Within DFT (LDA), Xe (xenon) [Fm$\bar{3}$m, no. 225] is found to have a calculated smallest direct gap of 5.825 eV. In experiments on Xe (solid, Fm-3m), the band gap is 9.3 eV (55 K).
Within DFT-HSE06, VRb$_{2}$F$_{4}$ [I4/mmm, no. 139] (all spins aligned parallel) is found to have a net magnetization of 0.43 μB/atom.
Within DFT-HSE06, YLaNa$_{2}$S$_{4}$ [P2/m, no. 10] is found to have a calculated band-gap energy of 3.33 eV.
GaS$_{2}$ [P$\bar{1}$, no. 2] was studied in PET-OMat-S+D3(BJ) (machine-learned potential) (remark: doubtful: it relaxed to a cell whose proportions differ from the given one's by over 8%), where its formation energy per atom equals -0.56 eV atom⁻¹.
AlGaSe$_{3}$ [Cmc2$_{1}$, no. 36] (uniaxial [001] strain of +1%) was studied in DD-RSH-CAM, where its calculated band-gap energy equals 2.03 eV.
C$_{6}$H$_{6}$AlIO$_{2}$ [P$\bar{1}$, no. 2] was studied in rVV10, where its formation energy per atom equals -0.48 eV atom⁻¹.
Sn$_{3}$Cu$_{2}$AuPd$_{6}$ [Pmmm, no. 47] (biaxial ε$_{∥}$ = -0.75%, (010) plane) was studied in DFT-PBEsol, where its average DOS within approximately ±0.4 eV of the Fermi level equals 0.441 states/eV per atom, its E$_{strain}$ equals 0.802 meV per atom and its mean in-plane stress σ$_{∥}$ (positive = tensile) equals -1.112 GPa.
Within SG4, ScZrP2 [R-3m] (-2.4% uniaxial strain along [0001]) is found to have an average DOS within approximately ±0.2 eV of the Fermi level of 0.360 states/eV per atom, an average band velocity magnitude at E$_{F}$ of 6.406 10⁵ m/s, an E$_{strain}$ of 4.139 meV per atom and a stress along the uniaxial loading direction (positive for tension) of -3.044 GPa.
Within AM05, CuNaSe [Cmme, no. 67] (biaxial ε$_{∥}$ = +2%, (001) plane) is found to have a calculated smallest direct gap of 2.131 eV.
Within DFT-r2SCAN, Ga4AlAs2Sb3 [Imm2] is found to have a cell volume per atom of 26.4 Å^3/atom.
Within DFT-r2SCAN, a nanosheet of Tl$_{2}$O (thallous oxide) is found to have a lowest Γ-point phonon frequency excluding acoustic modes (imaginary reported as negative) of 41.52 cm^-1.
Within DFT-r2SCAN, BaYCu2Ga2 [P-3m1] (+2.4% uniaxial strain along [1-100]) is found to have an average transverse strain of -0.723 %.
TlK$_{2}$Br$_{3}$ [Immm, no. 71] was studied in DFT-PBEsol, where its low-frequency dielectric constant equals 9.5.
W$_{2}$Ta [P6$_{3}$/mmc, no. 194] was studied in DFT-PBEsol, where its average DOS within approximately ±0.4 eV of the Fermi level equals 0.819 states/eV per atom, its G$_{VRH}$ equals 81.46 GPa, its E$_{VRH}$ equals 222.0 GPa, its elastic stiffness coefficient c$_{11}$ equals 404.6 GPa, its elastic stiffness coefficient c$_{12}$ equals 199.7 GPa and its elastic stiffness coefficient c$_{13}$ equals 213.8 GPa.
Within r²SCAN+D3(BJ), V$_{2}$FeS$_{6}$ [C2/m, no. 12] is found to have a calculated band-gap energy of 0.00 eV.
Within SevenNet-0 (machine-learned potential), CsLaGe2O6 [P4/mmm] is found to have a lowest Γ-point phonon frequency excluding acoustic modes (imaginary reported as negative) of 91.06 cm^-1.
Within AM05, Cu$_{6}$TiY$_{2}$ [P6/mmm, no. 191] (remark: doubtful: it includes the strain energy of another functional's geometry) is found to have a formation energy per atom of -0.02 eV atom⁻¹.
Within DFT (LDA), In$_{2}$MgSe$_{2}$Te$_{2}$ [C2, no. 5] (biaxial ε$_{∥}$ = -1.2%, (001) plane) is found to have a calculated band-gap energy of 0.89 eV.
Ni2Ag2In5Bi [P3m1] (at 1 GPa) was studied in DFT-PBEsol, where its cell volume per atom equals 20.3 Å^3/atom.
Within DFT (LDA), Al$_{2}$Ba$_{2}$O$_{5}$ [Immm, no. 71] is found to have an electron band mass of 0.49 mₑ.
Ni$_{3}$Co$_{2}$Si$_{10}$ [Immm, no. 71] (biaxial ε$_{∥}$ = +2.4%, (001) plane) was studied in DFT (LDA), where its calculated band-gap energy equals 0.00 eV.
GeSc$_{2}$S$_{2}$Te$_{2}$ [Imm2, no. 44] (uniaxial [010] strain of +1.5%, laterally clamped) was studied in DFT-r2SCAN (remark: doubtful: the gap is so narrow that the bands may be crossed or inverted), where its calculated band-gap energy equals 0.08 eV.
Within r²SCAN+rVV10, Cu$_{2}$Ni$_{3}$Ir [P$\bar{3}$m1, no. 164] is found to have a net magnetization of 0.50 μB/atom.
V2TiZr2N5 [R3m] was studied in MACE-MPA-0 (machine-learned potential), where its G$_{VRH}$ equals 107.0 GPa, its E$_{VRH}$ equals 278.0 GPa, its elastic stiffness coefficient c$_{11}$ equals 360.4 GPa, its elastic stiffness coefficient c$_{12}$ equals 150.2 GPa, its elastic stiffness coefficient c$_{13}$ equals 171.8 GPa and its elastic stiffness coefficient c$_{33}$ equals 367.9 GPa.